We ran r2SCAN+rVV10 on the 121Sb Mössbauer spectrum of ThBiSb (P4/nmm) and found that its isomer shift against InSb (Sb) is 0.85 mm/s, its quadrupole coupling (Sb) is -3.58 mm/s, its field gradient Vzz (Sb) is 8.16 ×10²¹ V/m² and its field gradient's asymmetry (Sb) is 0.00.
When CaPtGeO$_{6}$ (P$\bar{3}$1c) is calculated with DFT (r2SCAN), the hole mass (in the ab plane) is 1.0 m_e.
When Zr6C2NS3 (C2/m) is calculated with DFT (r2SCAN), the volume is 15.5 Å³/atom.
When Li$_{8}$N$_{2}$Te (I4$_{1}$md) is calculated with DFT (r2SCAN), the distance to the next valence band is 0.00 eV.
We ran hybrid DFT (HSE06) on NaPuSn$_{2}$Br$_{8}$ (P$\bar{1}$) and found that its theoretical least direct gap is 2.82 eV.
When RuAl$_{2}$ (I4/mmm) is calculated with DFT (r2SCAN), the volume is 13.7 Å³/atom.
When Cs$_{2}$LiBi (Cmcm) is calculated with r2SCAN+rVV10 shifted to the HSE06 gap, the theoretical onset above band gap is 0.34 eV, the onset of direct absorption at 10 per μm is 2.07 eV, the direct absorption at 589 nm is 13 per μm and the efficiency of an ideal solar cell 0.5 μm thick by direct absorption is 23.0 %.
When Ti$_{2}$W$_{3}$As$_{4}$ (Cm) is calculated with DFT (r2SCAN), the permittivity at 633 nm (ε1) is 5.0 and the permittivity at 633 nm (ε2) is 21.
We ran DFT (r2SCAN) on Mg3Ir (P63cm) and found that its unscreened plasma energy of free electrons is 4.51 eV, its plasmonic quality −ε1/ε2 at 633 nm is 0.19, its sunlight absorbed by an opaque piece is 36 %, its daylight through a 10 nm film is 26 % and its mean interband ε2 from 800 to 2500 nm is 35.
We ran DFT (r2SCAN) on CaMgAgZn$_{2}$ (Imm2) and found that its field gradient Vzz (Ca) is 1.65 ×10²¹ V/m², its field gradient's asymmetry (Ca) is 0.09, its quadrupole coupling size (Ca) is 1.63 MHz, its highest NQR line (Ca) is 0.348 MHz, its field gradient Vzz (Mg) is -0.37 ×10²¹ V/m² and its field gradient's asymmetry (Mg) is 0.80.
When Zr$_{3}$Rh$_{2}$PtAl$_{3}$ (P$\bar{6}$2m) is calculated with DFT (r2SCAN), the mean Bader charge (Zr) is 1.62 e, the mean Bader charge (Rh) is -2.65 e, the mean Bader charge (Pt) is -3.58 e and the mean Bader charge (Al) is 1.34 e.
When VP$_{3}$ (Imm2) is calculated with DFT (r2SCAN), the mean Bader basin volume (V) is 9.2 Å³ and the mean Bader basin volume (P) is 15.8 Å³.